DFT results

MACE-MPA-0 (machine-learned potential) gives Mg<sub>4</sub>ZnCdS<sub>6</sub> (C2/m) a polycrystalline shear modulus in the Voigt-Reuss-Hill approximation of 33.97 GPa, an E<sub>Hill</sub> of 87.73 GPa, a ν (Hill average) of 0.291, a longitudinal wave velocity of the polycrystalline aggregate of 5.684 km/s, a shear sound speed (polycrystalline) of 3.084 km/s and a Debye temperature Θ<sub>D</sub> from the average sound velocity of 390.1 K. PET-OMAD-S (machine-learned potential) predicts that Rh<sub>3</sub>Si (I4/mcm) has a polycrystalline shear modulus in the Voigt-Reuss-Hill approximation of 109.5 GPa, an E<sub>Hill</sub> of 287.4 GPa, an elastic stiffness c11 of 408.1 GPa, an elastic stiffness c12 of 151.2 GPa, an elastic stiffness c13 of 193.0 GPa and an elastic stiffness c33 of 411.9 GPa. PET-OMat-S (machine-learned potential) gives Sr2ZnAl (R3m) a polycrystalline shear modulus in the Voigt-Reuss-Hill approximation of 9.88 GPa, an E<sub>Hill</sub> of 26.07 GPa, an elastic stiffness c11 of 45.48 GPa, an elastic stiffness c12 of 25.74 GPa, an elastic stiffness c13 of 12.49 GPa and an elastic stiffness c33 of 31.81 GPa. hybrid DFT (HSE06) predicts that HfOsCoGa (F-43m) has a polycrystalline shear modulus in the Voigt-Reuss-Hill approximation of 121.6 GPa, an E<sub>Hill</sub> of 307.6 GPa, an elastic stiffness c11 of 358.0 GPa, an elastic stiffness c12 of 147.6 GPa, an elastic stiffness c44 of 134.0 GPa and a ν (Hill average) of 0.265. PET-OMAD-S (machine-learned potential) predicts that NaGaGeS<sub>4</sub> (I-4) has a polycrystalline shear modulus in the Voigt-Reuss-Hill approximation of 9.19 GPa, an E<sub>Hill</sub> of 24.44 GPa, an elastic stiffness c11 of 46.86 GPa, an elastic stiffness c12 of 14.05 GPa, an elastic stiffness c13 of 18.68 GPa and an elastic stiffness c33 of 25.71 GPa. DFT (PBEsol) gives La4Pd3PtBi4 (P-43m) a polycrystalline shear modulus in the Voigt-Reuss-Hill approximation of 36.25 GPa, an E<sub>Hill</sub> of 94.73 GPa, an elastic stiffness c11 of 143.9 GPa, an elastic stiffness c12 of 50.59 GPa, an elastic stiffness c44 of 30.58 GPa and a ν (Hill average) of 0.307. SevenNet-l3i5 (machine-learned potential) gives Nb2Ti3Mn (R-3m) (remark: doubtful: it relaxed to a cell whose proportions differ from the given one's by over 8%) a polycrystalline shear modulus in the Voigt-Reuss-Hill approximation of 29.53 GPa, an E<sub>Hill</sub> of 82.84 GPa, an elastic stiffness c11 of 177.8 GPa, an elastic stiffness c12 of 104.0 GPa, an elastic stiffness c13 of 135.3 GPa and an elastic stiffness c33 of 191.5 GPa. PET-OMAD-S (machine-learned potential) gives NaInSi (P4/nmm) a polycrystalline shear modulus in the Voigt-Reuss-Hill approximation of 13.57 GPa, an E<sub>Hill</sub> of 35.71 GPa, an elastic stiffness c11 of 52.86 GPa, an elastic stiffness c12 of 31.79 GPa, an elastic stiffness c13 of 18.20 GPa and an elastic stiffness c33 of 50.49 GPa. PET-MAD-S 1.6 (machine-learned potential) predicts that Si<sub>6</sub>GeSn<sub>5</sub> (P3m1) has a polycrystalline shear modulus in the Voigt-Reuss-Hill approximation of 32.96 GPa, an E<sub>Hill</sub> of 83.73 GPa, an elastic stiffness c11 of 107.8 GPa, an elastic stiffness c12 of 42.64 GPa, an elastic stiffness c13 of 28.77 GPa and an elastic stiffness c33 of 131.2 GPa. PET-OMat-S (machine-learned potential) predicts that La<sub>2</sub>ZrTiGe<sub>2</sub> (Immm) has a polycrystalline shear modulus in the Voigt-Reuss-Hill approximation of 21.42 GPa, an E<sub>Hill</sub> of 57.13 GPa, a ν (Hill average) of 0.334, a longitudinal wave velocity of the polycrystalline aggregate of 3.681 km/s, a shear sound speed (polycrystalline) of 1.838 km/s and a Debye temperature Θ<sub>D</sub> from the average sound velocity of 211.3 K. MACE-MPA-0 (machine-learned potential) predicts that AlGeO<sub>3</sub> (P-31m) has a polycrystalline shear modulus in the Voigt-Reuss-Hill approximation of 69.73 GPa, an E<sub>Hill</sub> of 179.7 GPa, an elastic stiffness c11 of 280.1 GPa, an elastic stiffness c12 of 93.20 GPa, an elastic stiffness c13 of 69.69 GPa and an elastic stiffness c33 of 254.8 GPa. PET-MAD-S 1.6 (machine-learned potential) gives Ba<sub>2</sub>RuRhPb<sub>2</sub> (P-4m2) a polycrystalline shear modulus in the Voigt-Reuss-Hill approximation of 19.51 GPa, an E<sub>Hill</sub> of 49.58 GPa, an elastic stiffness c11 of 77.22 GPa, an elastic stiffness c12 of 30.89 GPa, an elastic stiffness c13 of 21.21 GPa and an elastic stiffness c33 of 42.04 GPa. PET-OMat-S (machine-learned potential) gives CdGa<sub>2</sub>S<sub>4</sub> (cadmium thiogallate) (P-42m) a polycrystalline shear modulus in the Voigt-Reuss-Hill approximation of 22.75 GPa, an E<sub>Hill</sub> of 58.08 GPa, an elastic stiffness c11 of 65.53 GPa, an elastic stiffness c12 of 46.90 GPa, an elastic stiffness c13 of 27.44 GPa and an elastic stiffness c33 of 60.06 GPa. SevenNet-0 (machine-learned potential) gives Ca<sub>4</sub>Sn<sub>2</sub>SeS<sub>7</sub> (Pm) a polycrystalline shear modulus in the Voigt-Reuss-Hill approximation of 21.95 GPa, an E<sub>Hill</sub> of 56.72 GPa, a maximum phonon frequency at Γ (simulation cell) of 269.9 cm-1, a mixing energy relative to Ca<sub>2</sub>SnS<sub>4</sub> and Ca<sub>2</sub>SnSe<sub>4</sub> in the Pbam structure of -4.082 meV per atom, a ν (Hill average) of 0.292 and a longitudinal wave velocity of the polycrystalline aggregate of 4.618 km/s. MACE-MPA-0 (machine-learned potential) predicts that Ba<sub>3</sub>Mg<sub>3</sub>AsN<sub>2</sub>H<sub>3</sub> (R3) has a polycrystalline shear modulus in the Voigt-Reuss-Hill approximation of 22.41 GPa, an E<sub>Hill</sub> of 57.34 GPa, an elastic stiffness c11 of 82.83 GPa, an elastic stiffness c12 of 41.20 GPa, an elastic stiffness c13 of 27.96 GPa and an elastic stiffness c33 of 49.29 GPa. SevenNet-0 (machine-learned potential) gives NiAuIn (Imma) (remark: doubtful: it relaxed to a cell whose proportions differ from the given one's by over 8%) a polycrystalline shear modulus in the Voigt-Reuss-Hill approximation of 33.38 GPa, an E<sub>Hill</sub> of 90.12 GPa, a ν (Hill average) of 0.350, a longitudinal wave velocity of the polycrystalline aggregate of 3.603 km/s, a shear sound speed (polycrystalline) of 1.732 km/s and a Debye temperature Θ<sub>D</sub> from the average sound velocity of 219.5 K.